{"compound": "Gd2Cu2As3O", "space_group": "P21/m", "system": "temperature: 300", "method": "r²SCAN", "remark": "without scattering by electrons or spins; metallic, and in good metals electrons carry most of the heat; the lattice part leaves out scattering by electrons, so may be too high", "lattice thermal conductivity along the most conductive direction at 300 K (BTE, r2SCAN) [W/m·K]": 5.12, "lattice contribution to the thermal conductivity at 300 K (directional average, single isotope per element, r2SCAN + BTE) [W/m·K]": 3.81, "r2SCAN phonon thermal conductivity in the a direction at 300 K from Boltzmann transport theory [W/m·K]": 4.91, "κ_L along b at 300 K (r2SCAN, phonon BTE) [W/m·K]": 5.12, "lattice contribution to the c-axis thermal conductivity at 300 K from Boltzmann transport theory at the r2SCAN level [W/m·K]": 1.33}
{"compound": "strontium tantalum nitride SrTa2N3", "space_group": "P63/mcm", "method": "G0W0 from HSE06 with spin-orbit coupling", "G0W0 class margin [eV]": 0.81}
{"compound": "YAlCO", "space_group": "P63mc", "method": "r2SCAN+rVV10", "crystallographic density D_x [g/cc]": 4.49, "signed distance to the hull of all other phases (positive above) [meV/atom]": 19, "cohesive energy [eV/atom]": 6.53}
{"compound": "intermetallic SrPdAu4", "space_group": "P-6m2", "system": "(21-31) facet", "method": "r²SCAN", "specific surface energy [J/m2]": 1.01}
{"compound": "InSn2Te3", "space_group": "P-3m1", "method": "r2SCAN, from the Fermi surface", "mean plasma energy ħω_p [eV]": 3.79}
{"compound": "intermetallic Ag2Au2In", "space_group": "C2/c", "system": "wavelength: 248, thickness: 10", "method": "r2SCAN, from the optical spectrum", "free-carrier plasma frequency ω_p [eV]": 7.03}
{"compound": "rubidium cadmium tin phosphide Rb2Cd3SnP4", "space_group": "Cm", "method": "HSEsol", "calculated E_g [eV]": 0.10}
{"compound": "intermetallic Mg4NiBi", "space_group": "C2/c", "method": "Meep, on r2SCAN", "WGP ER (λ = 193 nm) [dB]": 3.8, "wire-grid polarizer transmittance at 193 nm [%]": 24}
{"compound": "iron carbide Fe3C", "space_group": "P6322", "system": "(11-21) facet", "method": "r²SCAN", "work function [eV]": 4.83}
{"compound": "Cu2BeGeS4", "space_group": "I-4", "method": "HSE", "ΔH_f [eV/atom]": -0.64}
{"compound": "Sr3P2O2S6", "space_group": "P-3m1", "method": "a calculation of effective masses (r2SCAN on HSE06's structure, without spin-orbit coupling)", "electron density-of-states effective mass [m_0]": 0.59, "m*_DOS,h [m_0]": 1.28, "⟨m_h*⟩ [m_0]": 0.81, "minimum interband spacing to the next-higher band over near-edge electron states [eV]": 1.00, "minimum directional electron effective mass [m_0]": 0.43, "maximum directional electron effective mass [m_0]": 1.18}
{"compound": "strontium ruthenium silicide SrRuSi2", "space_group": "P21/m", "system": "(100) facet", "method": "r²SCAN", "work function [eV]": 2.41}